| Formula | Space group | System | measured | Functional | Remark | Result |
|---|---|---|---|---|---|---|
| Ta₅MnFe₆Sb₆ | No. 115 | - | - | r2SCAN meta-GGA | the magnetic order is undecided | max. atomic moment 3.74 μB; net magnetization 0.08 T; modulus of the electron spin polarization P(EF) 100 %; energy by which FM order is favored over the best competing order 0.0 meV per magnetic atom |
| ThAl₄C₄ | No. 164 | - | - | r2SCAN meta-GGA | - | formation energy from the elements -0.25 eV per atom |
| K10Zn4Ge4S17 | I-4m2 | - | K10Zn4Ge4S17 (cubic, P-43m): density = 2.612 g/cm³ (calculated from X-ray cell) | HSE06 hybrid DFT | - | calculated smallest direct gap 3.17 eV; mass density 2.60 g/cc; decomposition energy (negative if stable) -8 meV/atom |
| Rb4Hf4Ge3O16 | R3m | - | - | r2SCANh | - | V/N 21.3 A^3/atom |
| HgCd3Sb3As2P3 | P21 | - | - | r2SCAN meta-GGA | - | κL along c at 300 K (r2SCAN-BTE) 2.12 W/m-K |
| BaSn₂Te₃ | No. 164 | carriers: both | - | PBEsol, with the gap widened to HSE06's | - | high-frequency dielectric constant with the band gap corrected to the HSE06 value 14.6; total (electronic + ionic) dielectric constant with the gap shifted to that of HSE06 105.5 |
| Ba3BN3 | Cmcm | - | - | HSE06 hybrid DFT | - | calculated band gap Eg 1.87 eV |
| Rb₃Ca₂VMo₂O₁₂ | No. 15 | temperature: 300 | - | HSE06 hybrid DFT | - | c-axis lattice thermal conductivity at 300 K from the Boltzmann transport equation with HSE06 0.60 W/m-K |
| La₂YMg₂ | No. 166 | spin-orbit: if heavy | - | anisotropic Eliashberg theory in r2SCAN | - | anisotropic Eliashberg Tc (r2SCAN, with any spin-orbit correction) 0.8 K |
| Si₃N₄ | No. 10 | - | Si3N4 (β, P63): formation enthalpy = -852 kJ/mol | r2SCAN meta-GGA | - | formation energy from the elements -1.23 eV per atom |
| Cu6TaNbTe8 | F-43m | temperature: 900, bands: hse06, carriers: electrons, doping: 19 | - | strained cells' stresses (r2SCAN) | - | input longitudinal modulus for the AMSET calculation 65 GPa |
| Zr₂Be₂C₃ | No. 166 | - | - | r2SCAN meta-GGA | - | G 188 GPa; Young's modulus of elasticity 440 GPa |
| In2Ga2SiTe4 | C2 | temperature: 600, bands: hse06, carriers: electrons, doping: 19 | - | r2SCAN's bands fitted to HSE06's (with spin-orbit coupling) | - | band gap used in the calculation (HSE06 with spin-orbit coupling) 1.48 eV |
| Ca₂ReC₂(101) surface | No. 62 | - | - | DFT (PBEsol) | - | surface energy γ 1.19 J m-2 |
| CsHgF₄ | No. 15 | - | - | r2SCAN+rVV10 | - | V/N 19.1 A^3/atom |
| BaSrTh₂V₄O₁₂ | No. 6 | - | - | r2SCAN+U | - | mean linear CTE at 300 K (r2SCAN+U, full QHA) 6.9 ppm/K; r²SCAN+U fraction of the positive part of CTE(300 K) compensated by modes with γi < 0 0.00 % |